Simulation summary

## cubic ZrO$_{2}$ (111) slab model (space group P-43m, 5 cation layers, no substrate), at +1.5% biaxial strain, bare, held to its symmetry
r2SCAN on r2SCAN+rVV10 geometries results
remark: not checked against measurements
energy of the bulk counterpart under the same strain above the strain-free bulk P21/c phase: 120.9 meV per cation

## amorphous MoO3 with 4.1 OH per nm² (a model of molybdenum's native oxide), reaction O-H* + MoCl5 → O-MoCl4* + HCl at a full inhibitor layer of 3-hexyne (bound by hexyne + H* → C6H11*; 2.7 per nm²), less one molecule per cell,, 1.46 nm² cell
rev-vdW-DF2//r2SCAN+rVV10 results
remark: not checked against measurements; one patch of a glass that a learned potential made
overall reaction energy, separated reactants to separated products: 0.23 eV

## a-Ga$_{2}$O$_{3}$, O atom (bonded to 3 Ga at 1.85 to 1.92 Å) (the higher in coupling of 2 such), non-defective cell, melt-quench realization 4
LAK on r2SCAN geometries results
remark: such values missed their lab check; a learned potential made the glass
¹⁷O QCC (C_Q): 6.07 MHz

## bare Rh(111), O atom (bonded to C; one of 2 alike) of intact adsorbed CoCp(CO)2, coverage 1.01 per nm²
PBEsol ΔSCF on r2SCAN+rVV10 geometries results
remark: its lab check passed, but had no case like this; at best metastable, as a reacted form is lower
O 1s binding energy (referenced to the Fermi level, calibrated to one measured line): 531.18 eV

## gas-phase reaction SiH3(NSi2H6) + NH3 → SiH3(NH2) + disilazane, NSi2H6: disilylamido
transition-state theory on CCSD(T)//PBE0-D3(BJ) results
remark: not checked against measurements; the barrier from the reactants' complex may be much higher
log10 k$_{eff}$ (s⁻¹) per molecule at 100 Pa co-reactant pressure and 200 °C: -11.7
log10 k$_{eff}$ (s⁻¹) per molecule at 100 Pa co-reactant pressure and 300 °C: -9.2
log10 k$_{eff}$ (s⁻¹) per molecule at 100 Pa co-reactant pressure and 400 °C: -7.5

## a free-standing (100) film of 6 cation layers cut from cubic (fluorite, Fm-3m) CeO2, with 1 H2O taken up on each face per 29 Å² cell
one-shot HSE06 on r2SCAN+rVV10 orbitals and geometries results
remark: this method missed its lab check; sensitive to the arrangement of H; the k-mesh can miss a band edge
depth of the bulk valence band maximum below the average of the two surface vacuum levels: 7.25 eV

## baddeleyite-type hafnium dioxide, hafnium-site tin (SnHf), charge +1, spin 1/2, about C1 symmetry, nucleus: Hf with 7 O at 2.04 to 2.24 Å, 2.24 Å from the atom with the most spin
DD-PBE0 on HSE06 geometries results
remark: the isotropic part lacks core polarization
A$_{iso}$(¹⁷⁷Hf): -13.9 MHz
¹⁷⁷Hf dipolar HFC A$_{dip}$ (A∥ = A$_{iso}$ + 2A_dip): -0.69 MHz

## Si(110), with one F on each top Si atom, etch step (*Si)(*SiF)SiF2 + HF(g) → (*Si)SiF3 + *SiHF (HF breaking the Si-Si chain bond; once the site has reacted with 1 F2), 1.25 nm² cell
r2SCAN+rVV10 results
remark: not checked against measurements
energy change on adsorption of the intact reactant (negative if bound): -0.32 eV
ΔE (separated reactants → product): -1.14 eV